clean monoclinic HfO₂(1̄11) slab, Si atom (in C3H9Si; bonded to 3 C, and to O of the surface) of the adsorbed product of the step SiMe3Cl → SiMe3* + Cl*, adsorbed at a surface density of 0.76 × 10¹⁴ per cm²
functional: r2SCAN+rVV10
remark: the product may have lower forms
minimum Si–C bond length: 1.85 Å
largest bond length d(Si–C): 1.87 Å
Si–O bond length to the surface: 1.67 Å
z coordinate relative to the highest non-hydrogen atom of the slab without adsorbate: 1.7 Å

hydroxylated bixbyite In₂O₃(111) surface with 3.4 bridging OH groups per nm², Si atom (in C3H9Si; bonded to 3 C, and to O of the surface) of the adsorbed product of the step O-H* + SiMe3(NMe2) → O-SiMe3* + HNMe2, adsorbed at a surface density of 0.56 × 10¹⁴ per cm²
functional: r2SCAN+rVV10
remark: the product may have lower forms
minimum Si–C bond length: 1.87 Å
largest bond length d(Si–C): 1.88 Å
Si–O bond length to the surface: 1.64 Å
z coordinate relative to the highest non-hydrogen atom of the slab without adsorbate: 1.5 Å

bare Si(100) p(2×2) surface with tilted dimers, Si atom (bonded to 3 C and Cl) of intact adsorbed SiMe3Cl, adsorbed at a surface density of 0.85 × 10¹⁴ per cm²
functional: r2SCAN+rVV10
remark: at best metastable, as a reacted form is lower
minimum Si–C bond length: 1.85 Å
largest bond length d(Si–C): 1.86 Å
internuclear distance of the silicon-chlorine bond: 2.17 Å
z coordinate relative to the highest non-hydrogen atom of the slab without adsorbate: 3.4 Å